Simulation summary

InAl2GaBAs5 (Cm) / r²SCAN+SOC / reciprocal of the direction-averaged inverse hole effective mass: 0.182 mₑ / ΔE_mix vs. Imm2 InAl₂B₂As₅ and Imm2 InAl₂Ga₂As₅: 16.22 meV per atom
As₄BeMgSn₂ (I4̄2m) / r²SCAN+SOC / reciprocal of the direction-averaged inverse hole effective mass: 0.118 mₑ
O₂SrZn (R3̄m) / PBEsol+D3(BJ) / reciprocal of the direction-averaged inverse hole effective mass: 1.300 mₑ
Br₂I₄InNa₂Sc (P1̄) / AM05 / reciprocal of the direction-averaged inverse hole effective mass: 1.313 mₑ
F₈SnSr₂ (C2/m) / GGA-PBEsol (remark: doubtful) / reciprocal of the direction-averaged inverse hole effective mass: 2.437 mₑ
CGePt₂Zr₂ (R3m) / GGA-PBEsol / reciprocal of the direction-averaged inverse hole effective mass: 0.272 mₑ
Br₆PbSnTl₂ (R3) / GGA-PBEsol / reciprocal of the direction-averaged inverse hole effective mass: 0.312 mₑ / Hill shear modulus: 4.26 GPa / polycrystalline Young's modulus (Hill): 11.96 GPa / elastic tensor component C11: 28.27 GPa / elastic tensor component C12: 20.97 GPa
Br₄K₃Na (Cmmm) / AM05 / reciprocal of the direction-averaged inverse hole effective mass: 1.286 mₑ